DFT results

With r2SCAN+rVV10, we obtain for initially bare Si(111), with adatoms and rest atoms (2×2), after adsorbing 2.6 I per nm² (1.53 nm² cell) (remark: a rebuilt layer, which a real surface needn't reach) a q_Si from Bader analysis before modification, averaged over surface Si that will bond to 1 added I of 0.05 e, a mean Bader charge of surface Si bonded to 1 added I, after modification of 0.42 e, an average backbond length to Si before the modification for surface Si bound to 1 of the added I (intact backbonds only) of 2.405 Å and a dbb(Si–Si), mean over intact back bonds, after modification, surface Si bonded to 1 added I of 2.410 Å.
Calculations on GaAs(110) + 8.9 H/nm² (adsorbed on the bare surface) (1.35 nm² slab cell) with r2SCAN+rVV10 yield a q_Ga from Bader analysis before modification, averaged over surface Ga that will bond to 1 added H of 0.68 e, a mean Bader charge of surface Ga bonded to 1 added H, after modification of 0.89 e, an average initial length of the Ga–As back bonds left unbroken by the modification, for surface Ga atoms that bond to 1 added H of 2.416 Å and a mean Ga–As back-bond length after modification, intact back bonds of surface Ga bonded to 1 added H of 2.451 Å.
Calculations on Ge(110), each top Ge atom capped by one H, after adsorption of 2.2 HCl nm⁻² (1.36 nm² slab cell) with r2SCAN+rVV10 (remark: a rebuilt layer, which a real surface needn't reach) yield a q_Ge from Bader analysis before modification, averaged over surface Ge that will bond to 1 added Cl of 0.31 e, a mean Bader charge of surface Ge bonded to 1 added Cl, after modification of 0.44 e, an average backbond length to Ge before the modification for surface Ge bound to 1 of the added Cl (intact backbonds only) of 2.433 Å and a dbb(Ge–Ge), mean over intact back bonds, after modification, surface Ge bonded to 1 added Cl of 2.433 Å.
With r2SCAN+rVV10, we obtain for initially bare tetragonal SrTiO3(001), TiO2-ended, after replacing 14.9 O per nm² by S (1.21 nm² slab cell) (remark: a rebuilt layer, which a real surface needn't reach) a q_Ti from Bader analysis before modification, averaged over surface Ti that will bond to 1 added S of 2.34 e, a mean Bader charge of surface Ti bonded to 1 added S, after modification of 2.26 e, an average initial length of the Ti–O back bonds left unbroken by the modification, for surface Ti atoms that bond to 1 added S of 1.956 Å and a mean Ti–O back-bond length after modification, intact back bonds of surface Ti bonded to 1 added S of 1.970 Å.
Calculations on the (11-20) face of 4H-SiC, initially bare, after adsorbing 14.9 HF per square nanometre (1.07 nm² slab cell) with r2SCAN+rVV10 (remark: a rebuilt layer, which a real surface needn't reach) yield a q_Si from Bader analysis before modification, averaged over surface Si that will bond to 1 added F of 2.79 e, a mean Bader charge of surface Si bonded to 1 added F, after modification of 3.05 e, an average initial length of the Si–C back bonds left unbroken by the modification, for surface Si atoms that bond to 1 added F of 1.827 Å and a mean Si–C back-bond length after modification, intact back bonds of surface Si bonded to 1 added F of 1.858 Å.
With r2SCAN+rVV10, we obtain for initially bare diamond(100), with symmetric dimers (2×1), after adsorbing 11.9 HF per nm² (1.01 nm² slab cell) (remark: r2SCAN+rVV10's magnetism here may be an artefact) a q_C from Bader analysis before modification, averaged over surface C that will bond to 1 added F of -0.04 e, a mean Bader charge of surface C bonded to 1 added F, after modification of 0.56 e, an average backbond length to C before the modification for surface C bound to 1 of the added F (intact backbonds only) of 1.469 Å and a dbb(C–C), mean over intact back bonds, after modification, surface C bonded to 1 added F of 1.559 Å.
Calculations on N-covered Rh(111) at a coverage of 12.1 N atoms/nm², starting from the clean surface (0.75 nm² slab cell) with r2SCAN+rVV10 (remark: a rebuilt layer, which a real surface needn't reach; r2SCAN+rVV10's magnetism here may be an artefact) yield a q_Rh from Bader analysis before modification, averaged over surface Rh that will bond to 1 added N of 0.00 e, a mean Bader charge of surface Rh bonded to 1 added N, after modification of 0.23 e, an average backbond length to Rh before the modification for surface Rh bound to 1 of the added N (intact backbonds only) of 2.672 Å and a dbb(Rh–Rh), mean over intact back bonds, after modification, surface Rh bonded to 1 added N of 2.704 Å.
With r2SCAN+rVV10, we obtain for hydroxylated α-Al2O3(1-102), with 4.1 terminal OH and 4.1 bridging OH per nm², after replacing 5.8 OH per nm² by F (1.22 nm² slab cell) (remark: a rebuilt layer, which a real surface needn't reach; the starting surface has a lower form) a q_Al from Bader analysis before modification, averaged over surface Al that will bond to 1 added F of 2.59 e, a mean Bader charge of surface Al bonded to 1 added F, after modification of 2.60 e, an average initial length of the Al–O back bonds left unbroken by the modification, for surface Al atoms that bond to 1 added F of 1.922 Å and a mean Al–O back-bond length after modification, intact back bonds of surface Al bonded to 1 added F of 1.880 Å.